amorphous Zr2Al2O7 with one added Co atom, q = -1, average of the lowest-energy sites of the cells
functional: DFT (r2SCAN)
remark: this method missed its lab check; a learned potential made the glass
d_NN of Co: 1.90 Å

amorphous In-Ga-Zn-O (In:Ga:Zn = 3:2:1), Ga atom (bonded to 4 O; 3.81 Å from the defect) at an O vacancy with one H 2.9 Å away (charge -1; as H on metal; the missing O was bonded to 1 In, 1 Ga and 2 Zn; the metals nearest to the vacant site are Ga at 1.7 Å, In at 1.9 Å, Zn at 2.2 Å, Zn at 2.3 Å and In at 3.6 Å)
functional: HSE06 on r2SCAN geometries
remark: such values missed their lab check; a learned potential made the glass; it may ionize in a larger cell; metals trap two of the electrons, and in HSE06 such forms are almost never as stable as charge +1; the sign means little, as η is near 1
NQCC C_Q for Ga-71: -12.0 MHz

near-interface Ga dangling bond with three As back-bonds at Al2O3/In0.5Ga0.5As(110), 1.2 Å into the In0.5Ga0.5As from interface 1, the upper (110) face of In0.5Ga0.5As against Al2O3, total charge 0, reaction: Ga-H + H2O → Ga-OH + H2
functional: r2SCAN+rVV10
remark: one path at one site in one model; the products have a lower arrangement; not checked against measurements
energy of the reaction end point, taking the isolated charge-neutral passivated site plus H2O(g) as zero: -0.82 eV

HfO2 in Pca21, C on O's site next to La on Hf's site, charge -1, at a 4-fold site of O, C1 symmetry
functional: RPBE at r2SCAN's lattice
C-O bond distance at the defect site: 1.582 Å

copper in Fm-3m, cubic, interstitial O paired with Mn substituting for Cu, 108-site supercell, pair separation 4.07 Å, 1 common host neighbor, O coordinated by 6 Cu
functional: DFT (r2SCAN)
magnetic moment on the Mn atom: 3.92 μB
magnetic moment on the O atom: 0.00 μB

4H-silicon carbide, vanadium at the silicon position complexed with fluorine at the carbon position, 4H polytype, charge -1, Cs symmetry, atom: the defect's F, with 1 Si and 1 V as neighbours
functional: HSE06 at r2SCAN's lattice
highest local vibrational mode (LVM) frequency with only this atom allowed to move: 731 cm-1

magnesia, vacancy on the magnesium sublattice complexed with sodium at the magnesium position, charge -1, spin 1, about C2v symmetry, nucleus: O with 6 Mg at 2.09 to 2.16 Å, 2.78 Å from the atom with the most spin, mean of 2 alike
functional: hybrid DFT (HSE06)
isotropic part of the ¹⁷O hyperfine tensor: -4.60 MHz
anisotropic ¹⁷O hyperfine coupling constant b (A∥ = a + 2b): -5.90 MHz
nuclear quadrupole coupling constant of ¹⁷O: -1.27 MHz
nuclear quadrupole coupling asymmetry η: 0.40
net unpaired spin inside the atomic Voronoi polyhedron: 0.067 electrons
PAW-sphere s spin population of the atom: 0.002 electrons

dehydrated a-SiO2 (strained, exposed Si sites, 1.4 free OH nm⁻²), C atom (bonded to 3 H and Hf, and to Si of the surface) of intact adsorbed HfCp2Me2, at a coverage of 0.69/nm²
functional: PBEsol ΔSCF on r2SCAN+rVV10 geometries
remark: not checked against measurements; one small patch, and a learned potential made the glass; the surface is metastable, as it has a lower form; partly dissociated, with a bond stretched by over 18%; at best metastable, as a reacted form is lower
core-level C 1s binding-energy shift (relative to C bonded to 3 H and Hf in gaseous HfCp2Me2): 2.48 eV

fourth intermediate in the aqueous cleavage of the Si-O bond of SiF3-OAl(OH)2(H2O) (a cluster model of a silicate of Al) by HF, 3 further explicit waters, etchant at 1 mol/L, associative path; at this point: adduct
functional: B3LYP-D4/C-PCM
interatomic distance r(Si-O) for the bond to the departing group: 1.856 Å

amorphous In-Ga-Zn-O (In:Ga:Zn = 2:1:3), O atom (bonded to 1 In and 3 Zn; 3.34 Å from the defect) at an O vacancy (charge 0; the missing O was bonded to 1 In and 3 Zn; nearest metals In at 1.4 Å, Zn at 1.9 Å, Zn at 2.0 Å, Zn at 2.2 Å and Zn at 3.2 Å)
functional: DFT (r2SCAN)
remark: not checked against measurements; a learned potential made the glass; with the core hole its sign may differ
O 1s XPS binding energy shift (initial-state approximation) referenced to the mean of all O sites in the defect-free film: -0.53 eV
initial-state O 1s core-level binding energy shift relative to the same atom in the defect-free structure: 0.08 eV

gas-phase dissociative electron attachment e⁻ + Hf(NMe2)3(OSiH3) → Hf(NMe2)2(OSiH3) + NMe2⁻
functional: PBE0-D3(BJ)//ωB97X-D3(BJ)
remark: not checked against measurements
0 K thermochemical limit for the reaction: 3.54 eV

bare monoclinic ZrO2(-111), etch step ClF3(g) → ClF2 (on 1 O) + F (on 1 Zr) (ClF3 breaking its Cl-F bond), 1.33 nm² cell
functional: HSE06-D3(BJ)//r2SCAN+rVV10
remark: not checked against measurements
reaction energy from separated reactants to product: -1.46 eV
lowest-energy-product ΔE for the same dissociation, from separated reactants, bonding may differ from the equation: -3.33 eV

interstitial fluorine in amorphous indium zinc oxide (In:Zn = 1:2), Q = -1, fluoride ion, CN = 2, F–Zn/F–In distances 1.90/2.44 Å
functional: DFT (r2SCAN)
remark: a learned potential made the glass
harmonic frequency of the defect's highest localized mode with the host clamped: 415 cm-1
q_Bader of that F: -0.80 e

elementary step Ru(CH3C(CH)C(CH2)CH3)* ⟶ Ru* + CH3C(CH)C(CH2)CH3* on Al/Ru-terminated RuAl(110)
functional: harmonic transition-state theory on RPBE//rev-vdW-DF2
base-10 logarithm of the forward reaction rate constant in s⁻¹ at 200 °C: 4.5
base-10 logarithm of the forward reaction rate constant in s⁻¹ at 300 °C: 6.0
base-10 logarithm of the forward reaction rate constant in s⁻¹ at 400 °C: 7.0
lg(k_rev/s⁻¹) at 300 °C, site-normalised, unit coverages: 7.8

(NH2 + H)/Si(100)-(2×1) at one pair per dimer with all NH2 along the same edge of the row, reaction N-H* + SiH3(NiPr2) → N-SiH3* + HNiPr2 (first ligand exchange), 1.18 nm² supercell
functional: RPBE//r2SCAN+rVV10
remark: r2SCAN+rVV10 missed its lab check on barriers
barrier height ΔE‡ referenced to the adsorbed reactant state: 0.93 eV
transition-state energy relative to the separated reactants: 1.40 eV
reverse barrier from the adsorbed products: 1.35 eV
effective activation barrier E_eff (maximum height of any state above any preceding state, desorption included): 1.40 eV

RuO4(ads) → RuO3(ads) + O(ads) on Ru(10-15) at a CO precoverage of 8.9 nm⁻², surface cell area 1.35 nm²
functional: optB88-vdW//rev-vdW-DF2
remark: the same calculation in rev-vdW-DF2 missed its lab check on clean surfaces' barriers; the barrier may be too high, as the path starts above the reactants' lowest state; the layer rearranges into a higher form than its reference, and a lower one may exist; the search may have missed a lower arrangement of the layer; the saddle is mainly another motion than the bond's breaking
transition-state level on the energy profile, with the gas-phase reactant as zero: -3.33 eV
change in transition-state energy from the clean surface, with both energies relative to the gas: 3.12 eV